Calculated properties

According to PBEsol, monoclinic InHgCuTe3 (Cm, monoclinic) has a B_0 of 47 GPa.

According to PET-OMat-S (machine-learned potential), hexagonal SnPtMg (P-62m, hexagonal) has a B_0 of 89 GPa.

At the PET-OMat-S (machine-learned potential) level, MgCu2GeSe4 (I-42m) shows a B_0 of 56 GPa.

At the PET-OMat-S (machine-learned potential) level, hexagonal Rh5Ru7 (P-6m2, hexagonal) shows a B_0 of 274 GPa.

According to PBEsol, Mg2Rh3In (Cmmm) has a B_0 of 145 GPa.

According to PET-MAD-S 1.6+D3(BJ) (machine-learned potential), trigonal Zn2HgS2Se (P3m1, trigonal) has a B_0 of 64 GPa.

According to PET-OMat-S (machine-learned potential), SrInAlS4 (P4/nbm) has a B_0 of 32 GPa.

At the MACE-MPA-0 (machine-learned potential) level, Sr2HfBiO6 (P21/c) shows a B_0 of 127 GPa.

According to PBEsol, orthorhombic RbK2Cs3S6 (Imm2, orthorhombic) has a B_0 of 14 GPa.

According to MACE-MPA-0 (machine-learned potential), monoclinic Cd11AlFe2 (Cm, monoclinic) has a B_0 of 52 GPa.

At the r2SCAN level, monoclinic MoVTi3C5 (Cm, monoclinic) shows a B_0 of 294 GPa.

According to PET-OMat-S (machine-learned potential), monoclinic Ir4Co4RhTi3 (P2/m, monoclinic) has a B_0 of 228 GPa.

At the rVV10 level, Pb4At7I (Cm) shows a B_0 of 17 GPa.

According to PET-OMAD-S (machine-learned potential), orthorhombic Pt3Al3Ti2 (Pmmn, orthorhombic) has a B_0 of 154 GPa.

At the PET-OMat-S (machine-learned potential) level, Ni2CuAl (Pmmm) shows a B_0 of 167 GPa.

At the MACE-MPA-0+D3(BJ) (machine-learned potential) level, AsSeCl (P3m1) shows a B_0 of 18 GPa.

At the Stillinger-Weber (force field) level, CdZnTe2 (P3m1) shows a B_0 of 48 GPa.

At the PBEsol level, In5PAs3Sb (Imm2) shows a B_0 of 54 GPa.

According to PET-OMat-S (machine-learned potential), orthorhombic CoTiGe (Pnma, orthorhombic) has a B_0 of 156 GPa.

According to PBEsol, monoclinic Bi3In3Te5Se (Cm, monoclinic) has a B_0 of 32 GPa.

According to MACE-MPA-0 (machine-learned potential), tetragonal Hg2PdZr (P4/mmm, tetragonal) (remark: doubtful: it relaxed to a cell whose proportions differ from the given one's by over 8%) has a B_0 of 95 GPa.

According to PET-MAD-S 1.6 (machine-learned potential), Y8Au4MgInGa2 (P2/m) has a B_0 of 70 GPa.

According to PBEsol, monoclinic Hg2Rb4O (C2/m, monoclinic) has a B_0 of 10 GPa.

According to PET-OMat-S (machine-learned potential), tetragonal NiFe2Mn (I4/mmm, tetragonal) has a B_0 of 159 GPa.

At the SevenNet-0 (machine-learned potential) level, Ti2Ag5 (I4/mmm) shows a B_0 of 95 GPa.

At the MACE-MPA-0 (machine-learned potential) level, rhombohedral Cr2Mn3Ti3 (R-3m, rhombohedral) shows a B_0 of 178 GPa.

At the r2SCAN level, tetragonal AuK2Br4 (P4/mmm, tetragonal) shows a B_0 of 13 GPa.

According to SevenNet-0 (machine-learned potential), Ag4Hg2Sn2Se3S5 (P1) has a B_0 of 44 GPa.

According to MACE-MPA-0 (machine-learned potential), orthorhombic Sc5SbAs3S (Imm2, orthorhombic) has a B_0 of 78 GPa.

At the PBEsol level, tetragonal Ga2Fe5Si (I4/mmm, tetragonal) shows a B_0 of 235 GPa.

At the PBEsol level, monoclinic BiSn2In4Co4Sb (Pm, monoclinic) shows a B_0 of 99 GPa.

According to LDA, tetragonal Hf2SiGe (P4/mmm, tetragonal) has a B_0 of 136 GPa.